DFT results

a-Al2O3 with an OH site density of 7.2 sites/nm², full inhibitor layer of iodoethane (bound by EtI + H* → C2H5* + HI), 1.11 nm² supercell, coverage of 4.5 molecules/nm² by rev-vdW-DF2//r²SCAN+rVV10 (remark: r2SCAN+rVV10 missed its lab check on layers' densities and losses; one patch of a glass that a learned potential made; the full layer is unfavourable at 200 °C and 100 Pa; the slab has a lower form) => mean reaction energy per molecule 0.33 eV, energy change on re-adsorption of the most loosely bound inhibitor molecule 0.36 eV
a-HfO2 with an OH site density of 6.7 sites/nm², full inhibitor layer of butanoic acid (bound by nPrCOOH + OH* → C4H7O2* + H2O), 1.19 nm² supercell, coverage of 5.0 molecules/nm² by ωB97M-V//r²SCAN+rVV10 (remark: r2SCAN+rVV10 missed its lab check on layers' densities and losses; one patch of a glass that a learned potential made) => mean reaction energy per molecule -0.73 eV, energy change on re-adsorption of the most loosely bound inhibitor molecule -0.24 eV
Cu (111), bare, full inhibitor layer of trimethylamine (bound by NMe3 → C3H8N* + ½ H2), 1.48 nm² supercell, coverage of 2.7 molecules/nm² by optB88-vdW//r²SCAN+rVV10 (remark: r2SCAN+rVV10 missed its lab check on layers' densities and losses; the full layer is unfavourable at 200 °C and 100 Pa; this layer may not form) => mean reaction energy per molecule 0.29 eV, energy change on re-adsorption of the most loosely bound inhibitor molecule 0.45 eV
Ru (0001), bare, full inhibitor layer of thiophene (bound by thiophene → C4H4S*), 1.57 nm² supercell, coverage of 2.5 molecules/nm² by optB88-vdW//r²SCAN+rVV10 (remark: r2SCAN+rVV10 missed its lab check on layers' densities and losses; a denser layer of further products may form) => mean reaction energy per molecule -3.10 eV, energy change on re-adsorption of the most loosely bound inhibitor molecule -2.11 eV